Calculated properties

With r²SCAN, we obtain for silicon at the [1$\bar{1}$0] tilt Σ3 (111) symmetric coincidence-site-lattice grain boundary in BCC Mo (one solute atom per 0.69 nm²) (remark: not checked against measurements) a free-surface segregation energy, ΔE$_{seg}$^FS, relative to substitutional solute in bulk Mo, with the solute where cleavage leaves it (negative = segregation favored) of -0.68 eV.